[r²SCAN] HfNb2VO8 (space group P2/m, monoclinic): net spin moment = 0.25 μB per atom
[PBE] Al3PAsSb(010) surface (space group Cm, monoclinic), film thickness 6.1 Å: conduction band minimum below the vacuum level = 4.96 eV
[PBEsol] ilmenite-type sodium metaniobate, neutral Nb_Na, 40-atom simulation cell: average outward displacement of the defect's nearest neighbors = -0.236 Å, greatest distance moved by any host atom = 0.356 Å
[LAK] MgZnCd4O6 (space group Cm, monoclinic): hole effective mass mh* harmonically averaged over directions = 0.531 m₀